With r2SCAN, we obtain for SnZn₂Ba₂ (space group C2/c) an average distance from the Zn site to its 10 nearest neighbors of 3.308 Å.